First-principles data

clean m-HfO2(001), F atom (in C4F4; bonded to C, and to Hf of the surface) of reacted hexafluorobutadiene (split into C4F4 (on Hf and O) and 2 × F (on Hf)), coverage 0.95 per nm²
functional: r2SCAN ΔSCF on r2SCAN+rVV10 geometries
remark: its lab check passed, but had no case like this; the surface is metastable, as it has a lower form; other products may be lower
F 1s BE (vs. E_vac of the adsorbate-free surface, one-point calibration to experiment): 691.58 eV

hydroxylated bixbyite In2O3(111), with 3.4 bridging OH per nm², F atom (bonded to 3 In of the surface) of reacted MoF6 (split into F5MoO (with O from the slab, on In) and F (on In)), coverage 0.56 per nm²
functional: r2SCAN ΔSCF on r2SCAN+rVV10 geometries
remark: its lab check passed, but had no case like this; other products may be lower
F 1s BE (vs. E_vac of the adsorbate-free surface, one-point calibration to experiment): 689.21 eV